DFT results

Within HSE, a substitutional F impurity at the O site neighboring a substitutional B impurity at the Si site in alpha-quartz silica [No. 154] (charge -1, spin 1/2, about C1 symmetry, nucleus: O with 2 Si at 1.61 Å, 3.91 Å from the atom with the most spin) (remark: this charge is never the stable one) is found to have a ¹⁷O hyperfine coupling (A$_{xx}$ + A$_{yy}$ + A$_{zz}$)/3 of -4.71 MHz, an electron–nuclear dipolar coupling constant T for ¹⁷O (A∥ = A$_{iso}$ + 2T) of -0.66 MHz, an oxygen-17 quadrupole coupling constant (QCC) of -5.34 MHz, a η$_{Q}$ of 0.31, an atomic spin population (Voronoi partitioning) of 0.004 electrons and a s-orbital spin population in the atom's PAW sphere of 0.001 electrons.